Simulation summary

Q: What does r²SCAN on HSE06 geometries give for a C_i center in 4H-SiC (4H polytype, charge -1, spin 1/2, about Cs symmetry, nucleus: C with 4 Si at 1.86 to 1.89 Å, 2.79 Å from the atom with the most spin, mean of 2 alike) (remark: in a test radical the isotropic part was over 25% off the all-electron value)?
A: The isotropic ¹³C hyperfine coupling a is 17.3 MHz and the axial ¹³C hyperfine coupling b (A∥ = a + 2b) is 2.54 MHz.

Task: estimate the PBEsol on HSE06 geometries result for a C_i-C_i pair in cubic diamond (C) (charge -1, spin 1/2, about C1 symmetry, nucleus: C with 3 C at 1.49 to 1.54 Å, with the most spin).
Answer: isotropic ¹³C hyperfine coupling a 188 MHz, axial ¹³C hyperfine coupling b (A∥ = a + 2b) 29.2 MHz and net spin on the atom (in its Voronoi cell) 0.274 electrons